Simulation summary

HSE06 on r²SCAN+rVV10 geometries predicts that rock salt-type AlN:Mg,V (25% Mg, 12.5% V, relative to all cations) (0 GPa, Al30Mg12V6N48 quasirandom supercell, single configuration) (remark: the same calculation in r2SCAN+rVV10 missed its lab check) has an energy relative to the wurtzite phase of 141.9 meV per formula unit.

r²SCAN+rVV10 gives ZnS with 16.7% cation-site Mg doping in the layered-hexagonal (h-BN-type) phase, layers held planar (0 GPa, Zn40Mg8S48 quasirandom supercell, single configuration) (remark: not checked against measurements) an energy relative to the wurtzite phase of 300.0 meV per formula unit.

GGA-PBEsol predicts that GaN, layered hexagonal, buckling suppressed by constraint, cation-site dopants Mg (12.5%) and Ge (12.5%) (0 GPa, Ga36Mg6Ge6N48 quasirandom supercell, single configuration) (remark: not checked against measurements) has an energy relative to the wurtzite phase of 391.0 meV per formula unit.

GGA-PBEsol gives rock salt-type AlN:Ga,Lu (4.17% Ga, 4.17% Lu, relative to all cations) (0 GPa, Al44Ga2Lu2N48 quasirandom supercell, single configuration) (remark: the same calculation in r2SCAN+rVV10 missed its lab check) an energy relative to the wurtzite phase of 246.9 meV per formula unit.

HSE06 on r²SCAN+rVV10 geometries predicts that layered hexagonal (held flat) AlN with Mg on 12.5% of the cation sites and Ge on 12.5% of the cation sites (stress-free, one quasi-random Al36Mg6Ge6N48 cell) (remark: not checked against measurements) has an energy relative to the wurtzite phase of 233.7 meV per formula unit.

LDA predicts that ZnO:Si with compensating cation vacancies, layered hexagonal with the layers fixed flat, cation-site fractions 2.08% Si and 2.08% vacant (0 GPa, Zn46SiO48 quasirandom supercell, single configuration) (remark: not checked against measurements) has an energy relative to the wurtzite phase of 111.2 meV per formula unit.

LDA predicts that layered hexagonal Al0.75Sc0.25N (layers constrained to be planar) co-doped with 4.17% Hf on the cation sublattice and 4.17% C on the anion sublattice (0 GPa, Al34Sc12Hf2C2N46 quasirandom supercell, single configuration) (remark: not checked against measurements) has an energy relative to the wurtzite phase of 60.3 meV per formula unit.

GGA-PBEsol gives rs-ZnO with 12.5% Y and 6.25% charge-compensating vacancies on the cation sites (0 GPa, Zn39Y6O48 quasirandom supercell, single configuration) (remark: the same calculation in r2SCAN+rVV10 missed its lab check) an energy relative to the wurtzite phase of 94.8 meV per formula unit.

LDA predicts that vacancy-compensated Ga-doped zinc-blende ZnO (Ga on 12.5% and vacancies on 6.25% of cation sites) (0 GPa, Zn39Ga6O48 quasirandom supercell, single configuration) (remark: not checked against measurements) has an energy relative to the wurtzite phase of 23.0 meV per formula unit.

GGA-PBEsol gives rock salt GaN with Mg on 18.8% of the cation sites and compensating vacancies on 6.25% of the N sites (stress-free, one quasi-random Ga39Mg9N45 cell) (remark: the same calculation in r2SCAN+rVV10 missed its lab check) an energy relative to the wurtzite phase of 422.4 meV per formula unit.

GGA-PBEsol predicts that zinc blende ZnO with La on 8.33% of the cation sites and compensating vacancies on 4.17% of the cation sites (stress-free, one quasi-random Zn42La4O48 cell) (remark: not checked against measurements) has an energy relative to the wurtzite phase of 3.7 meV per formula unit.

HSE06 on r²SCAN+rVV10 geometries predicts that zinc-blende-type AlN alloyed with Li and P at cation fractions of 12.5% and 12.5%, respectively (0 GPa, Al36Li6P6N48 quasirandom supercell, single configuration) (remark: not checked against measurements) has an energy relative to the wurtzite phase of -87.3 meV per formula unit.

r²SCAN gives sphalerite-type AlN with 12.5% Mg occupancy of the cation sites and a compensating vacancy fraction of 4.17% on the N sites (0 GPa, Al42Mg6N46 quasirandom supercell, single configuration) (remark: not checked against measurements) an energy relative to the wurtzite phase of 79.8 meV per formula unit.

LDA predicts that B3-type BeO with Zn at 4.17% cation-site occupancy (0 GPa, Be46Zn2O48 quasirandom supercell, single configuration) (remark: not checked against measurements) has an energy relative to the wurtzite phase of 10.9 meV per formula unit.

r²SCAN+rVV10 gives rock salt-type AlN:Ca,Ge (25% Ca, 25% Ge, relative to all cations) (0 GPa, Al24Ca12Ge12N48 quasirandom supercell, single configuration) (remark: this method missed its lab check) an energy relative to the wurtzite phase of 361.7 meV per formula unit.

r²SCAN gives rock salt-type Al0.75Sc0.25N:Zn,Hf (8.33% Zn, 8.33% Hf, relative to all cations) (0 GPa, Al28Sc12Hf4Zn4N48 quasirandom supercell, single configuration) (remark: the same calculation in r2SCAN+rVV10 missed its lab check) an energy relative to the wurtzite phase of 148.4 meV per formula unit.

GGA-PBEsol gives AlN, layered hexagonal, buckling suppressed by constraint, cation-site dopants Sr (4.17%) and Zr (4.17%) (0 GPa, Al44Sr2Zr2N48 quasirandom supercell, single configuration) (remark: not checked against measurements) an energy relative to the wurtzite phase of 196.3 meV per formula unit.

GGA-PBEsol gives zinc blende AlN with Si on 2.08% of the cation sites and C on 2.08% of the anion sites (stress-free, one quasi-random Al47SiCN47 cell) (remark: not checked against measurements) an energy relative to the wurtzite phase of 44.1 meV per formula unit.

r²SCAN predicts that zinc blende BeO (at its own relaxed lattice constants) (remark: not checked against measurements) has an energy relative to the wurtzite phase of 14.2 meV per formula unit.

r²SCAN gives zinc blende GaN with Ca on 12.5% of the cation sites and Sn on 12.5% of the cation sites (stress-free, one quasi-random Ga36Ca6Sn6N48 cell) (remark: not checked against measurements) an energy relative to the wurtzite phase of 16.6 meV per formula unit.

HSE06 on r²SCAN+rVV10 geometries gives vacancy-compensated In-doped zinc-blende ZnO (In on 12.5% and vacancies on 6.25% of cation sites) (0 GPa, Zn39In6O48 quasirandom supercell, single configuration) (remark: not checked against measurements) an energy relative to the wurtzite phase of 38.4 meV per formula unit.

r²SCAN gives rock salt-type Al0.67Sc0.33N:Mg,Hf (4.17% Mg, 4.17% Hf, relative to all cations) (0 GPa, Al28Sc16Hf2Mg2N48 quasirandom supercell, single configuration) (remark: the same calculation in r2SCAN+rVV10 missed its lab check) an energy relative to the wurtzite phase of 109.9 meV per formula unit.

GGA-PBEsol predicts that layered hexagonal (held flat) BeO with Mg on 8.33% of the cation sites (stress-free, one quasi-random Be44Mg4O48 cell) (remark: not checked against measurements) has an energy relative to the wurtzite phase of 270.3 meV per formula unit.

GGA-PBEsol predicts that rock salt Zn0.67Mg0.33O with Y on 12.5% of the cation sites and compensating vacancies on 6.25% of the cation sites (stress-free, one quasi-random Zn23Mg16Y6O48 cell) (remark: the same calculation in r2SCAN+rVV10 missed its lab check) has an energy relative to the wurtzite phase of -25.0 meV per formula unit.

LDA gives rock salt-type ZnO:Na,In (4.17% Na, 4.17% In, relative to all cations) (0 GPa, Zn44Na2In2O48 quasirandom supercell, single configuration) (remark: the same calculation in r2SCAN+rVV10 missed its lab check) an energy relative to the wurtzite phase of 165.6 meV per formula unit.

GGA-PBEsol predicts that zinc-blende-type ZnO alloyed with Na and Ga at cation fractions of 8.33% and 8.33%, respectively (0 GPa, Zn40Na4Ga4O48 quasirandom supercell, single configuration) (remark: not checked against measurements) has an energy relative to the wurtzite phase of 1.0 meV per formula unit.

r²SCAN predicts that (Zn, O)-codoped rock-salt Al0.67Sc0.33N with 4.17% of the cations replaced by Zn and 4.17% of the anions by O (0 GPa, Al30Sc16Zn2N46O2 quasirandom supercell, single configuration) (remark: the same calculation in r2SCAN+rVV10 missed its lab check) has an energy relative to the wurtzite phase of 164.1 meV per formula unit.

HSE06 on r²SCAN+rVV10 geometries gives rock salt AlN with In on 8.33% of the cation sites and Lu on 8.33% of the cation sites (stress-free, one quasi-random Al40In4Lu4N48 cell) (remark: the same calculation in r2SCAN+rVV10 missed its lab check) an energy relative to the wurtzite phase of 389.1 meV per formula unit.

r²SCAN gives rock salt Al0.75Sc0.25N with As on 4.17% of the anion sites (0 GPa, Al36Sc12N46As2 quasirandom supercell, single configuration) (remark: the same calculation in r2SCAN+rVV10 missed its lab check) an energy relative to the wurtzite phase of 311.5 meV per formula unit.

HSE06 on r²SCAN+rVV10 geometries gives vacancy-compensated La-doped zinc-blende Zn0.67Mg0.33O (La on 12.5% and vacancies on 6.25% of cation sites) (0 GPa, Zn23Mg16La6O48 quasirandom supercell, single configuration) (remark: not checked against measurements) an energy relative to the wurtzite phase of 21.9 meV per formula unit.

r²SCAN gives rock salt-type GaN:Mg,Ge (25% Mg, 25% Ge, relative to all cations) (0 GPa, Ga24Mg12Ge12N48 quasirandom supercell, single configuration) (remark: the same calculation in r2SCAN+rVV10 missed its lab check) an energy relative to the wurtzite phase of 607.6 meV per formula unit.

r²SCAN+rVV10 predicts that zinc-blende-type Al0.75Sc0.25N alloyed with Zn and Zr at cation fractions of 4.17% and 4.17%, respectively (0 GPa, Al32Sc12Zr2Zn2N48 quasirandom supercell, single configuration) (remark: not checked against measurements) has an energy relative to the wurtzite phase of 108.2 meV per formula unit.